DFT results

Within DFT-r2SCAN, the (10-10) surface plane of AgMgCl3 in P-31m (11.4-Å-thick slab) is found to have an electron affinity χ of 4.0 eV.

Within rVV10, a neutral Li interstitial in ZrPtSe4 in C2/m (36-atom cell, from the pure elements) is found to have a formation energy E_f of -1.4 eV.

Within HISS, the (110) surface plane of NiTeO4 in Imma (8.5-Å-thick slab) (remark: not the ground state) is found to have a maximum atom-resolved spin moment of 1.105 μB.

The (110) surface of TaWSi4 in P4/mmm (11.4 Å film) was studied in DFT-PBEsol, where its electronic density of states near the Fermi level (within about 0.2 eV) equals 0.562 states/eV per atom.

Within DFT-r2SCAN, PbZnCu2S4 in Pmn2_1 is found to have a formation energy from the elements of -0.5 eV/atom.

A neutral Al antisite on the La site in AlTiLaGe2 in I-4m2 (25 atoms per supercell, pure elements as reference) was studied in r2SCAN+SOC (remark: doubtful: it includes the strain energy of another functional's geometry), where its formation energy E_f equals 4.0 eV.

A neutral Sc-site vacancy (next to 4 Ga and 4 Zn) in GaZn2Sc3 in P4/mmm (24-atom simulation cell) was studied in BEEF-vdW, where its electronic density of states near the Fermi level (within about 0.4 eV) equals 0.824 states/eV per atom.

Within DFT (LDA), the (001) surface plane of W6Ta5Hf in Immm (13.7-Å-thick slab) is found to have a theoretical band gap of 0.0 eV.